[r2SCAN+rVV10] non-crystalline Al2O3 bearing 7.2 fluorine atoms per nm², etch step *AlF2 + *O + HF(g) + HF(g) → *AlF2-F + *O-H + HF(g) (HF splitting its H-F bond over AlF2 and O, with a second HF as the proton's relay), site with one Al initially bonded to two F (1.65, 1.72 Å) and two O (1.79, 1.82 Å), cell area 1.11 nm² (remark: not checked against measurements; one patch of a glass that a learned potential made; one site of one small amorphous model; the surface is metastable, as it has a lower form): co-adsorption energy of the two reactant molecules (negative if bound) = -1.98 eV, reaction energy from separated reactants to separated products = -0.55 eV, final-state energy relative to the separated reactants (products still adsorbed) = -1.38 eV
[r2SCAN-D4/SMD//B3LYP-D4] water attack on SiH3-OH with Si–O bond rupture under aqueous conditions, 3 additional explicit water molecules, pure water, associative mechanism (remark: this method missed its lab check): ΔG‡ at 25 °C (maximum rise in G from the reactants or any prior minimum) = 79.4 kJ mol⁻¹, log₁₀(k_TST/s⁻¹) per bond (pure H₂O, 25 °C) = -1.1